DFT results

r2SCAN+rVV10 run on a free-standing (101) film of 8 cation layers cut from non-polar orthorhombic (Pbcn) Hf0.5Zr0.5O2, indexed on a 4.9 × 5.7 × 5.2 Å cell, Hf and Zr in alternate planes, bare (remark: the same calculation in HSE06 missed its lab check; it may have no barrier to the lower form; only metastable; the k-mesh can miss a band edge) finished: ionisation potential from the bulk valence band maximum at the higher-vacuum-level face = 7.21 eV, bulk-referenced ionization potential on the side with the lower vacuum level = 6.29 eV
r2SCAN+rVV10 run on free-standing HfO2 slab (parent phase: monoclinic P21/c, orientation: (011), cation layers: 8), H2O coverage of 3 per 37 Å² on each side (remark: the same calculation in HSE06 missed its lab check; sensitive to the arrangement of H; the k-mesh can miss a band edge) finished: bulk-referenced ionization potential (average of the two surfaces) = 5.89 eV
r2SCAN+rVV10 run on free-standing ZrO2 slab (parent phase: tetragonal P42/nmc, orientation: (001), cation layers: 6), orientation given for a 3.6 × 3.6 × 5.2 Å bulk cell, 1×2 slab cell, adsorbate-free (remark: the same calculation in HSE06 missed its lab check; the k-mesh can miss a band edge) finished: bulk-referenced ionization potential (average of the two surfaces) = 8.11 eV
r2SCAN+rVV10 run on (100) slab in vacuum with 10 cation layers cleaved from bulk α-PbO2-type TiO2 (space group Pbcn), indices based on a 4.5 × 5.5 × 4.9 Å unit cell, bare surfaces (remark: not checked against measurements; the k-mesh can miss a band edge) finished: energy from the valence band maximum to the vacuum level (average of both surfaces) = 8.15 eV, electron affinity averaged over both surfaces = 5.10 eV, theoretical band-gap energy (counting any surface states) = 3.05 eV